binary-encounter-Bethe (BEB) theory on G0W0 levels//ωB97X-D3(BJ) run on gaseous FeBr(CO)3, name: bromotricarbonyliron (remark: not checked against measurements; a ground state's spin is unsure) finished: peak total electron-impact ionization cross section = 16.7 Å², electron energy at the peak of the ionization cross section = 90 eV
binary-encounter-Bethe (BEB) theory on Hartree-Fock orbitals with an ωB97M-V threshold run on gaseous AlCpCl2, name: dichloro(cyclopentadienyl)aluminium (remark: this method missed its lab check) finished: peak total electron-impact ionization cross section = 18.8 Å²
binary-encounter-Bethe (BEB) theory on G0W0 levels//ωB97X-D3(BJ) run on gaseous MgCl(NEt2), name: chloro(diethylamido)magnesium (remark: this method missed its lab check) finished: peak total electron-impact ionization cross section = 20.6 Å²
binary-encounter-Bethe (BEB) theory on Hartree-Fock orbitals with an ωB97M-V threshold run on gaseous GeMe3(OH), name: hydroxytrimethylgermane (remark: this method missed its lab check) finished: peak total electron-impact ionization cross section = 13.6 Å²